Simulation summary

Q: What does DFT (r2SCAN) give for neutral H in an interstitial position in UV$_2$O$_6$ (uranium vanadium oxide) (No. 162) (periodic cell with 27 atoms)?
A: The net spin moment of the cell is 13 μB and the largest spin moment on one atom is 1.498 μB.

Task: estimate the SCAN result for a neutral Ni vacancy (site 2 of 3) in CoNi3Al2 (P4mm) (24-atom cell) (remark: doubtful).
Answer: net spin moment of the cell 6.362 μB

Task: estimate the DFT (PBEsol) result for As substituting for O (site 3 of 5) in monoclinic Gd2O3 (C2/m) (1 in 18).
Answer: net spin moment of the cell 83 μB and largest spin moment on one atom 6.862 μB

Q: What does SCAN+rVV10 give for neutral Ni on the Se site in a sheet of Ni$_5$Se$_2$Si (periodic cell with 32 atoms) (remark: doubtful: the moment doesn't fit the electron count, so bands are partly filled on this k-mesh)?
A: The net spin moment of the cell is 1.24 μB and the largest spin moment on one atom is 0.281 μB.

Q: What does WC give for neutral La on the K site in KLaFe$_2$O$_6$ (potassium lanthanum iron oxide) (No. 123) (periodic cell with 40 atoms) (remark: doubtful)?
A: The net spin moment of the cell is 27.43 μB.

Task: estimate the DFT (r2SCAN) result for Ge substituting for In (site 3 of 3) in In7Te10 (R32) (1 in 14).
Answer: net spin moment of the cell 1 μB and largest spin moment on one atom 0.146 μB

Q: What does optB88-vdW give for a neutral P vacancy defect (site 3 of 7) in Ga$_5$Al$_2$P$_7$ (gallium aluminum phosphide) (No. 160) (periodic cell with 42 atoms) (remark: doubtful: the moment doesn't fit the electron count, so bands are partly filled on this k-mesh)?
A: The net spin moment of the cell is 0.725 μB and the largest spin moment on one atom is 0.148 μB.

Q: What does DFT-LDA give for O substituting for F (next to 1 Ga) in MgAg2GaF7 (Imma) (1 in 28)?
A: The net spin moment of the cell is 1 μB and the largest spin moment on one atom is 0.370 μB.

Q: What does DFT (r2SCAN) give for a neutral K vacancy defect (site 1 of 2) in K$_2$NaInI$_4$ (potassium sodium indium iodide) (No. 10) (periodic cell with 32 atoms)?
A: The net spin moment of the cell is 1 μB and the largest spin moment on one atom is 0.352 μB.

Q: What does WC give for a neutral Al vacancy in BeGaAlSe4 (I-4) (56-atom cell)?
A: The net spin moment of the cell is 2.99 μB and the largest spin moment on one atom is 0.236 μB.

Q: What does r2SCAN+rVV10 give for a vanadium dopant on a Cd site in wurtz-stannite Ag$_2$CdS$_4$Si (site fraction 1/4)?
A: The net spin moment of the cell is 3 μB and the largest spin moment on one atom is 2.493 μB.

Task: estimate the HSEsol result for a Zr dopant on a Fe site (site 1 of 2) in ferroferric oxide (Fe$_3$O$_4$) (No. 38) (site fraction 1/18).
Answer: net spin moment of the cell 4 μB and largest spin moment on one atom 4.070 μB

Q: What does DFT (PBEsol) give for a neutral N vacancy defect (site 6 of 7) in Al$_8$N$_7$P (No. 8) (periodic cell with 32 atoms) (remark: doubtful: the moment doesn't fit the electron count, so bands are partly filled on this k-mesh)?
A: The net spin moment of the cell is 0.750 μB and the largest spin moment on one atom is 0.042 μB.

Q: What does PBEsol+U give for a Ta dopant on a Hf site in HfGaF$_5$ (hafnium gallium fluoride) (No. 15) (site fraction 1/4)?
A: The net spin moment of the cell is 1 μB and the largest spin moment on one atom is 0.699 μB.

Task: estimate the DFT (PBEsol) result for a neutral Sr vacancy defect (5-fold site) in strontium stannate (SrSnO$_3$) (No. 20) (periodic cell with 40 atoms).
Answer: net spin moment of the cell 2 μB and largest spin moment on one atom 0.469 μB

Q: What does TASK give for Li substituting for Mg in MgO2 (Pa-3) (1 in 16)?
A: The net spin moment of the cell is 0.999 μB and the largest spin moment on one atom is 0.077 μB.

Task: estimate the rVV10 result for a C dopant on an In site (site 2 of 2) in diindium pentatelluride (In$_2$Te$_5$) (No. 1) (site fraction 1/8) (remark: doubtful).
Answer: net spin moment of the cell 0.333 μB and largest spin moment on one atom 0.044 μB

Task: estimate the r2SCAN+rVV10 result for Hg substituting for Cd in Cd2MnSbO6 (C2/m) (1 in 8) (remark: not the ground state).
Answer: net spin moment of the cell 16 μB and largest spin moment on one atom 3.452 μB

Task: estimate the hybrid DFT (HSE06) result for a N dopant on an O site in Cl$_4$O$_2$PuRb$_2$ (No. 12) (12.5% N-doped).
Answer: net spin moment of the cell 7 μB and largest spin moment on one atom 2.263 μB

Task: estimate the DFT (r2SCAN) result for Mo substituting for Si in Si (Ia-3) (1 in 64) (remark: doubtful: the moment doesn't fit the electron count, so bands are partly filled on this k-mesh).
Answer: net spin moment of the cell 1.887 μB and largest spin moment on one atom 1.284 μB

Q: What does DFT (PBEsol) give for a neutral Sr vacancy in SrCaPI (R3m) (28-atom cell)?
A: The net spin moment of the cell is 2 μB and the largest spin moment on one atom is 0.316 μB.

Task: estimate the DFT (r2SCAN) result for a Sn dopant on a vanadium site in palmierite-type strontium orthovanadate (12.5% Sn-doped).
Answer: net spin moment of the cell 1 μB

Task: estimate the PBEsol+SOC result for a neutral I vacancy defect (site 1 of 3) in Rb$_2$CoI$_4$ (rubidium cobalt iodide) (No. 11) (periodic cell with 28 atoms).
Answer: net spin moment of the cell 10.9 μB, largest spin moment on one atom 2.232 μB and largest orbital moment on one atom, in size 0.262 μB

Q: What does hybrid DFT (HSE06) give for a Fe dopant on a Ni site (4-fold site) in Ca$_2$Ni$_3$ZnSi$_4$ (calcium nickel zinc silicide) (No. 21) (site fraction 1/9) (remark: doubtful)?
A: The net spin moment of the cell is 2.869 μB.